amorphous In-Ga-Zn oxide (In:Ga:Zn = 1:3:6), O atom (neighbours Ga at 1.89 Å (which has 4 O), Zn at 2.00 Å (4 O), In at 2.15 Å (5 O), Zn at 2.16 Å (3 O); 2.4 Å from the defect) at an O vacancy (charge 0; the missing O was bonded to 1 Ga and 3 Zn; nearest metals Zn at 1.5 Å, Ga at 2.2 Å, Zn at 2.4 Å, Zn at 2.6 Å and Ga at 3.1 Å)
functional: r2SCAN with half a core hole
remark: such values missed their lab check; a learned potential made the glass; it may ionize in a larger cell
E_onset(with defect) − E_onset(without defect) for the same atom's O K-edge absorption: -0.69 eV
O K-edge XAS spectral centroid relative to that of the same atom in the absence of the defect: -0.53 eV

gallium zinc oxide (amorphous, 1 Ga per 2 Zn), O atom (bonded to 1 Ga and 2 Zn; 3.07 Å from the defect) at interstitial H (charge -1; as a hydroxyl; nearest metals Zn at 2.2 Å, Zn at 2.4 Å, Zn at 2.4 Å, Zn at 2.4 Å and Zn at 2.7 Å)
functional: r²SCAN
remark: not checked against measurements; a learned potential made the glass; metals trap two of the electrons, and in HSE06 such forms are almost never as stable as charge +1; includes a lasting rearrangement of the glass; without the cell's charged background, about 0.2 eV higher per unit of positive charge; with the core hole its sign may differ
ΔE_B(O 1s, initial state) with respect to the pristine-film O average: -0.64 eV
initial-state oxygen 1s core-electron binding energy minus that of the same atom without the defect: 0.00 eV

amorphous mixed oxide of indium, gallium and zinc in the atomic proportions 2:3:1, Ga atom (neighbours O at 1.86, 1.90, 1.91 and 1.99 Å; H at 1.63 Å; nearest metal Ga at 3.00 Å; 1.63 Å from the defect) at an O vacancy with one H 2.9 Å away (charge -1; as H on metal; the missing O was bonded to 2 In and 2 Ga; the metals nearest to the vacant site are Zn at 0.9 Å, In at 2.2 Å, In at 2.4 Å, Ga at 2.6 Å and Zn at 3.4 Å)
functional: r²SCAN
remark: such values missed their lab check; a learned potential made the glass; metals trap two of the electrons, and in HSE06 such forms are almost never as stable as charge +1
⁷¹Ga QCC (C_Q): 10.7 MHz
asymmetry parameter of the nuclear quadrupole interaction: 0.84

amorphous Ga-Zn oxide (Ga:Zn = 1:1), O atom (bonded to 2 Ga and 1 Zn at 1.82 to 1.94 Å) (the higher in coupling of 2 such), defect-free, quenched sample 7
functional: LAK on r2SCAN geometries
remark: such values missed their lab check; a learned potential made the glass
C_Q (e²qQ/h) of ¹⁷O: 5.41 MHz

pristine Mo(110) slab, band of the twist of CH2 bonded to C and Ru (mixed with the rock of CH2 bonded to C and Ru; the lower in wavenumber of 2 such; one mode per cell) at the reacting site after the step Ru(dmbd)(CO)3 → Ru(dmbd)(CO)2* + CO* (dmbd = 2,3-dimethylbutadiene), 1.1 nm² surface cell
functional: rev-vdW-DF2
remark: such values missed their lab check in r2SCAN+rVV10; the product may have lower forms
harmonic vibrational frequency: 727 cm^-1

SiF₂ on the Mo/Si-terminated (110) surface of tetragonal MoSi₂
functional: detailed balance with unit sticking on r2SCAN+rVV10//rev-vdW-DF2
remark: the same calculation in rev-vdW-DF2 missed its lab check on binding energies
log10(k_des/s⁻¹) at 200 °C: -8.7
log10(k_des/s⁻¹) at 300 °C: -4.4
log10(k_des/s⁻¹) at 400 °C: -1.4

β-silicon nitride, O_N–Hf_Si, charge 0, spin 1/2, on the N site with 3 Si at a mean 1.73 Å, about Cs symmetry, nucleus: Si with 4 N at 1.73 to 1.74 Å, 4.64 Å from the atom with the most spin
functional: DD-PBE0 on HSE06 geometries
remark: this charge is never the stable one
local spin population from Voronoi analysis: 0.013 electrons

alpha-aluminum oxide (R3̄c), La_Al–Ge_Al, q = -1
functional: r²SCAN
remark: such values missed their lab check
O 1s binding energy shift relative to defect-free bulk in the initial-state approximation (single atom 1.4 Å from the defect centre): -1.07 eV
O 1s binding energy shift relative to defect-free bulk in the initial-state approximation (single atom 1.9 Å from the defect centre): -0.82 eV
O 1s binding energy shift relative to defect-free bulk in the initial-state approximation (single atom 2.1 Å from the defect centre): -0.54 eV
O 1s binding energy shift relative to defect-free bulk in the initial-state approximation (single atom 2.5 Å from the defect centre): 0.03 eV
mean initial-state O 1s binding energy shift of 2 atoms at 2.8 Å from the defect centre, relative to the pristine crystal: -0.78 eV
O 1s binding energy shift relative to defect-free bulk in the initial-state approximation (single atom 2.9 Å from the defect centre): -0.77 eV

clean anatase TiO₂(101), C atom (bonded to 3 H and C; one of 4 alike) of intact adsorbed SiH3(NiPr2), surface concentration Γ = 0.86 nm⁻²
functional: HSE06 ΔSCF on r2SCAN+rVV10 geometries
remark: not checked against measurements
C 1s XPS chemical shift referenced to the C atom bonded to C and 3 H in the free SiH₃(NiPr₂) molecule: -0.17 eV

ruthenium(IV) oxide (P4₂/mnm), bound Cl–vacancy pair, with the vacancy on the O site,
functional: r²SCAN
remark: not checked against measurements; run without spin, though r2SCAN would give the crystal moments
log₁₀(N_vac/N_host) for a trapped Cl fraction of 0.5 at T = 100 °C: -86.4
log₁₀(N_vac/N_host) for a trapped Cl fraction of 0.5 at T = 400 °C: -47.8
log₁₀(N_vac/N_host) for a trapped Cl fraction of 0.5 at T = 800 °C: -29.9

O vacancy in amorphous In–Al–Zn–O with a cation ratio In:Al:Zn of 3:1:2, site mean
functional: HISS
remark: a learned potential made the glass; not checked against measurements
minimum single-hop barrier for vacancy migration, q = +2: 0.67 eV

amorphous Ga2O3, O atom (neighbours Ga at 1.85 Å (which has 4 O), Ga at 1.88 Å (4 O), Ga at 1.98 Å (4 O); 5.57 Å from the defect) at an O vacancy (charge +1; the missing O was bonded to 3 Ga; nearest metals Ga at 1.9 Å, Ga at 2.2 Å, Ga at 3.1 Å, Ga at 3.1 Å and Ga at 3.2 Å)
functional: HSE06 on r2SCAN geometries
remark: a learned potential made the glass; this form is never the stable one in HSE06
s-like net spin within the atom's PAW radius: 0.017 electrons
atomic p spin population (PAW sphere): 0.070 electrons